crystal  space group  theory  modulus of rigidity [GPa]  elastic modulus (E) [GPa]
Rb₂Zn₃Sn₂S₈  C2  r²SCAN  24  60
Pb₃Ru₃O₁₀  P23  r²SCAN  51  132
La₄Gd₁₂Al₁₆O₄₇  Pm  r²SCAN  119  296
Be2SiS2Br4  Fdd2  r²SCAN  11  27
MgZn₂F₆  P4₂/mnm  r²SCAN  43  114
AgBe₂AlS₄  I4̄  r²SCAN  40  104
calcium nitride fluoride  I4₁/amd  r²SCAN  54  130
CaMgAl₄C₄  P3̄m1  r²SCAN  108  256